| Compound | Symmetry | Case | Functional | Remark | Result |
|---|---|---|---|---|---|
| quartz-type germanium oxide | - | selenium substituting for oxygen (Se_{O}) | HSE06 | this charge state isn't settled | dNN(Se–O) at q = +4 1.75 Å; magnitude of the Se displacement from its lattice site for defect charge +4 1.04 Å; dNN(Se–O) at q = +3 1.71 Å; magnitude of the Se displacement from its lattice site for defect charge +3 1.28 Å; dNN(Se–O) at q = +2 1.90 Å; magnitude of the Se displacement from its lattice site for defect charge +2 1.23 Å |
| Zn2SnO4 | P4122 | Se on O's site, on the 8d site with 3 Zn + 1 Sn neighbours at a mean 2.04 Å | HSE06 | - | dNN(Se–O) at q = +4 1.79 Å; magnitude of the Se displacement from its lattice site for defect charge +4 1.67 Å; dNN(Se–O) at q = +2 1.87 Å; magnitude of the Se displacement from its lattice site for defect charge +2 0.63 Å; dNN(Se–Zn) at q = 0 2.34 Å; magnitude of the Se displacement from its lattice site for defect charge 0 0.34 Å |